First-principles data

* amorphous InGaZnO₄ cooled from the melt at 3 K/ps, O atom (neighbours Zn at 1.90 Å (which has 3 O), In at 2.19 Å (5 O), Zn at 2.22 Å (5 O), In at 2.25 Å (6 O); 3.28 Å from the defect) at an O vacancy (charge +1; the missing O was bonded to 2 In, 1 Ga and 1 Zn; nearest metals Zn at 1.8 Å, In at 2.0 Å, Ga at 2.1 Å, In at 3.1 Å and Ga at 3.6 Å): HSE06 on r2SCAN geometries (remark: not checked against measurements; a learned potential made the glass; it may ionize in a larger cell; this form is never the stable one in HSE06) Fermi contact coupling A_iso of ¹⁷O -37.9 MHz, smallest-magnitude principal value of the ¹⁷O hyperfine tensor -30.5 MHz, ¹⁷O hyperfine principal value (intermediate in magnitude) -31.0 MHz, largest-magnitude principal component of the oxygen-17 hyperfine interaction -52.2 MHz
* a-SiO₂ slab with 4.1 surface OH per nm², tetrakis(dimethylamido)hafnium adsorbed on a full inhibitor layer of tris(dimethylamino)(methyl)silane (bound by SiMe(NMe2)3 + H* → SiC5H15N2* + C2H7N; 1.4 per nm²), 1.45 nm² supercell: transition-state theory on ωB97M-V//r2SCAN+rVV10 (remark: not checked against measurements; one patch of a glass that a learned potential made; the slab has a lower form; with estimated vibrations) activation energy of non-dissociative desorption at 250 °C (Arrhenius) 0.93 eV, decadic logarithm of the molecular desorption rate constant in s⁻¹ at 150 °C 8.0, decadic logarithm of the molecular desorption rate constant in s⁻¹ at 250 °C 10.1, decadic logarithm of the molecular desorption rate constant in s⁻¹ at 350 °C 11.5